Simulation summary

[r2SCAN meta-GGA] monoclinic Sr₃Ni₂Ge₄ (C2/m): elastic constant (C11) = 97.5 GPa, elastic constant (C12) = 38.9 GPa, elastic constant (C13) = 41.8 GPa, elastic constant (C22) = 125 GPa, elastic constant (C23) = 45.0 GPa, elastic constant (C33) = 108 GPa
[r²SCAN+rVV10] monoclinic TeOF₂ (P2₁): elastic constant (C46) = -5.7 GPa
[r2SCAN meta-GGA] Gd2SiO5 (C2/c): elastic constant (C11) = 188 GPa, elastic constant (C12) = 49.2 GPa, elastic constant (C13) = 72.2 GPa, elastic constant (C22) = 149 GPa, elastic constant (C23) = 12.5 GPa, elastic constant (C33) = 192 GPa
[r2SCAN meta-GGA] monoclinic CaCuP₂O₇ (P2₁/c): elastic constant (C44) = 41.9 GPa, elastic constant (C55) = 44.8 GPa, elastic constant (C66) = 42.2 GPa, elastic constant (C15) = -13.6 GPa, elastic constant (C25) = -12.8 GPa, elastic constant (C35) = -13.7 GPa
[r2SCAN meta-GGA] Ag2CuGaS4 (I-4): elastic constant (C11) = 84.3 GPa, elastic constant (C12) = 74.0 GPa, elastic constant (C13) = 65.8 GPa, elastic constant (C33) = 77.6 GPa, elastic constant (C44) = 19.2 GPa, elastic constant (C66) = 26.4 GPa
[r2SCAN meta-GGA] monoclinic Sr₃Cu₄Zn₂ (C2/m): elastic constant (C11) = 66.3 GPa, elastic constant (C12) = 37.1 GPa, elastic constant (C13) = 31.9 GPa, elastic constant (C22) = 81.6 GPa, elastic constant (C23) = 37.4 GPa, elastic constant (C33) = 71.7 GPa
[r2SCAN meta-GGA] orthorhombic Zr₄AgAuN₂ (Amm2): elastic constant (C44) = 38.0 GPa, elastic constant (C55) = 93.3 GPa, elastic constant (C66) = 90.9 GPa
[r2SCAN meta-GGA] YPt2Ge (Cmcm): elastic constant (C44) = 50.7 GPa, elastic constant (C55) = 74.4 GPa, elastic constant (C66) = 78.6 GPa